Calculated properties

Crystal  Space group  System  Functional  Plasma energy of the free electrons [eV]
LuZnSi (lutetium zinc silicide)  No. 187  -  r2SCAN+rVV10, from the optical spectrum  4.96
SrSb2SeF  P21/m  -  r2SCAN, from the optical spectrum  1.41
stumpflite (PtSb)  -  -  r2SCAN+rVV10, from the optical spectrum  6.54
intermetallic TiRh3  No. 221  -  r2SCAN, from the optical spectrum  6.19
intermetallic CaNiGa2  No. 63  -  r2SCAN, from the optical spectrum  4.90
Be2Al7C (beryllium aluminum carbide)  No. 164  -  r2SCAN, from the optical spectrum  9.00
Sc3P (scandium phosphide)  No. 62  wavelength: 633, thickness: 10  r2SCAN, from the optical spectrum  1.19
LiNiAs (lithium nickel arsenide)  No. 166  -  r2SCAN, from the optical spectrum  4.77
intermetallic NbPd2  No. 71  -  r2SCAN+rVV10, from the optical spectrum  6.08
TlPbO3 (thallium lead oxide)  No. 161  -  r2SCAN, from the optical spectrum  2.32
RhTe3 (rhodium telluride)  No. 12  wavelength: 633, thickness: 10  r2SCAN, from the optical spectrum  3.25
YPoSe  No. 71  -  r2SCAN+rVV10, from the optical spectrum  4.35